Calculated properties

- crystalline W3ZrN4/amorphous HfO2 interface, interfacial oxygen 4.5 nm⁻²: r2SCAN (remark: a learned potential made the glass) work function of the parted electrode 5.537 eV
- Ti3Tl/amorphous HfO2 interface: r2SCAN (remark: a learned potential made the glass) work function of the parted electrode 3.514 eV, unrelaxed work of separation 2.747 J/m²